First-principles data

1. SrP2O6 (P2_1/c), T/K = 300: r2SCAN meta-GGA cubic anharmonicity of the forces at classical thermal amplitudes as a percentage of the harmonic term 13, 100 × τ_4ph⁻¹/τ_total⁻¹ for heat-carrying modes 16, Wigner coherence term as a percentage of total κL 16
2. β-GaO(OH) (Pmn21), at 600 K: r2SCAN meta-GGA cubic anharmonicity of the forces at classical thermal amplitudes as a percentage of the harmonic term 22, 100 × τ_4ph⁻¹/τ_total⁻¹ for heat-carrying modes 9, Wigner coherence term as a percentage of total κL 8
3. ZrVSi2O7 (C2), T/K = 600: r²SCAN+U cubic anharmonicity of the forces at classical thermal amplitudes as a percentage of the harmonic term 20, 100 × τ_4ph⁻¹/τ_total⁻¹ for heat-carrying modes 23, Wigner coherence term as a percentage of total κL 17
4. high-pressure clinoenstatite (MgSiO3) (C2/c), at 600 K: r2SCAN meta-GGA cubic anharmonicity of the forces at classical thermal amplitudes as a percentage of the harmonic term 18, 100 × τ_4ph⁻¹/τ_total⁻¹ for heat-carrying modes 12, Wigner coherence term as a percentage of total κL 16